First-principles data

Hf5 N1 Si3 (No. 193) | r2SCAN+rVV10 | shear modulus: 125 GPa | Young's modulus: 302 GPa
Hg1 Sb2 (No. 98) | DFT (r2SCAN) | density: 7.54 g/cm³ | energy above competing phases: 52 meV/atom | cohesive energy: 1.80 eV/atom | states at Fermi level: 0.20 per eV per atom
Sr5Ta4O15 (P-3m1) | hybrid DFT (HSE06) | net magnetic moment: 0.00 μB per atom
beta-Y | r2SCAN+rVV10 | density: 4.43 g/cm³ | cohesive energy: 4.21 eV/atom | states at Fermi level: 1.936 per eV per atom [experimental value: density = 4.254 g/cm³ (β, bcc, high-temperature phase, actual measurement temperature unclear); Y (P63/mmc): cohesive energy = 422 kJ/mol (sublimation enthalpy)]
CePt2Au3 (Imm2) | DFT (r2SCAN) | formation energy: -0.67 eV per atom
Mg1 Si16 Zr15 (No. 8) | DFT (r2SCAN) | density: 5.41 g/cm³ | energy above competing phases: 27 meV/atom | cohesive energy: 5.96 eV/atom | states at Fermi level: 0.31 per eV per atom
Rh4 Sr1 Zn8 (No. 139) | DFT (r2SCAN) | bulk modulus: 117 GPa
Gd1 Hg5 (No. 65) | DFT (r2SCAN) | density: 13.30 g/cm³ | energy above competing phases: 10 meV/atom | cohesive energy: 1.32 eV/atom | states at Fermi level: 0.47 per eV per atom
Ge1 Pd1 S3 (No. 12) | r2SCAN+rVV10 | formation energy: -0.43 eV per atom
As1 K1 Zn1 (No. 194) | r2SCAN+rVV10 | formation energy: -0.59 eV per atom
In17Al18SnP36 (Pm) | r2SCANh | density: 3.70 g/cm³ | energy above competing phases: 31 meV/atom
As3 Ga4 Sb1 (No. 215), As interstitial | the study of a defect (r2SCAN+rVV10, against HSE06's band edges, with one trapped carrier's self-interaction removed) | defect's formation energy in mid-gap, under the growth that favours it: 3.39 eV | interstitial's formation energy in mid-gap, from its element: 2.92 eV
Co2 La1 (No. 191) | DFT (r2SCAN) | shear modulus: 37 GPa | Young's modulus: 97 GPa
Ge1 In2 N4 Zn1 (No. 7), (010) slab | DFT (r2SCAN) | semilocal ionisation energy: 5.36 eV | semilocal electron affinity: 4.54 eV
B1 Pd2 (No. 58), (110) slab | RPBE | adsorption energy of whole N2 in RPBE: -0.15 eV
Ca1 O4 Sr3 (No. 221) | DFT (r2SCAN) | calculated band gap: 3.82 eV
La(CN2)Cl (P21/m) | r2SCAN+rVV10 | formation energy: -1.53 eV per atom
As4 Ba4 Zr1 (No. 218) | r2SCAN+rVV10 | net magnetic moment: 0.00 μB per atom
Bi8 Ga15 P8 Ti1 (No. 5) | hybrid DFT (HSE06) | calculated band gap: 0.75 eV
Sc5S7 (C2/m), interstitial O | DFT (r2SCAN) | binding energy of one added O atom: 2.92 eV | volume that one added O atom takes up: 13.8 Å³ | change of the cell's net moment with one O atom added: 0.00 μB
CsCl-type CaPd (No. 221) | r2SCAN+rVV10 | volume: 21.1 Å³ per atom
KSr3Sn11ReO16 (P1) | DFT (r2SCAN) | formation energy: -1.67 eV per atom
Bi3 O6 Y1 (No. 148) | r2SCAN+rVV10 | density: 7.98 g/cm³ | energy above competing phases: 95 meV/atom | cohesive energy: 4.82 eV/atom
Be2 Cd1 Se3 (No. 43) | r2SCAN+rVV10 | net magnetic moment: 0.00 μB per atom